Calculated properties

intermetallic Sc₅Ag₄Li [P4/mmm, tetragonal] by r2SCAN+D3(BJ) => ΔEf -0.2 eV per atom
tungsten disulphide, two-dimensional (2D) nanosheet, -1% biaxial strain in its plane by hybrid DFT (HSE06) => valence band maximum below the vacuum level 6.2 eV
intermetallic Ir₃AgCu₄ [Cm, monoclinic] by SevenNet-0 (machine-learned potential) => ΔEf 0.2 eV per atom
Cd₄Mg₂SeTe₅ [Cm, monoclinic] by DFT (r2SCAN) => electron effective mass 0.13 mₑ